formula	space group	method	result
Ca₂CuAl₃	P6₃/mmc, No. 194	r2SCAN meta-GGA	Im ε_inter at ħω = 0.5 eV 84; Im ε_inter at ħω = 0.75 eV 64; Im ε_inter at ħω = 1 eV 47; Im ε_inter at ħω = 1.25 eV 34; Im ε_inter at ħω = 1.5 eV 23; Im ε_inter at ħω = 2 eV 18
Cu₂RuGa	P4/mmm, No. 123	r2SCAN meta-GGA	Im ε_inter at ħω = 0.5 eV 17; Im ε_inter at ħω = 0.75 eV 26; Im ε_inter at ħω = 1 eV 27; Im ε_inter at ħω = 1.25 eV 24; Im ε_inter at ħω = 1.5 eV 24; Im ε_inter at ħω = 2 eV 24
Sr₃Ni₂Zn₄	C2/m, No. 12	r2SCAN meta-GGA	Im ε_inter at ħω = 3 eV 6.7; Im ε_inter at ħω = 5 eV 2.8
Au2Ga3Al	P-4m2	r2SCAN meta-GGA	Im ε_inter at ħω = 0.5 eV 52; Im ε_inter at ħω = 0.75 eV 33; Im ε_inter at ħω = 1 eV 25; Im ε_inter at ħω = 1.25 eV 19; Im ε_inter at ħω = 1.5 eV 12; Im ε_inter at ħω = 2 eV 12
NiCuGa₆	Cmmm, No. 65	r2SCAN meta-GGA	Im ε_inter at ħω = 0.5 eV 62; Im ε_inter at ħω = 0.75 eV 43; Im ε_inter at ħω = 1 eV 31; Im ε_inter at ħω = 1.25 eV 30; Im ε_inter at ħω = 1.5 eV 31; Im ε_inter at ħω = 2 eV 36
MgIn₄Sn	C2/c, No. 15	r2SCAN meta-GGA	Im ε_inter at ħω = 3 eV 5.8; Im ε_inter at ħω = 5 eV 1.3
Sc₂MoAl₃	R-3m, No. 166	r2SCAN meta-GGA	Im ε_inter at ħω = 3 eV 13; Im ε_inter at ħω = 5 eV 7.6
InGa₂Al	P4/mmm, No. 123	r2SCAN meta-GGA	Im ε_inter at ħω = 3 eV 3.9; Im ε_inter at ħω = 5 eV 0.92
EuCu₆P₂	P4/mmm, No. 123	r2SCAN meta-GGA	Im ε_inter at ħω = 0.5 eV 42; Im ε_inter at ħω = 0.75 eV 41; Im ε_inter at ħω = 1 eV 37; Im ε_inter at ħω = 1.25 eV 26; Im ε_inter at ħω = 1.5 eV 15; Im ε_inter at ħω = 2 eV 11
Ni₇AsP₂	I4/mmm, No. 139	r2SCAN meta-GGA	Im ε_inter at ħω = 3 eV 9.9; Im ε_inter at ħω = 5 eV 6.0
Zr₄RhAg	P4/mmm, No. 123	r2SCAN meta-GGA	Im ε_inter at ħω = 0.5 eV 67; Im ε_inter at ħω = 0.75 eV 60; Im ε_inter at ħω = 1 eV 34; Im ε_inter at ħω = 1.25 eV 33; Im ε_inter at ħω = 1.5 eV 30; Im ε_inter at ħω = 2 eV 26
Ca₂Pd₆P₃	P-62m, No. 189	r2SCAN meta-GGA	Im ε_inter at ħω = 0.5 eV 41; Im ε_inter at ħω = 0.75 eV 34; Im ε_inter at ħω = 1 eV 25; Im ε_inter at ħω = 1.25 eV 30; Im ε_inter at ħω = 1.5 eV 24; Im ε_inter at ħω = 2 eV 17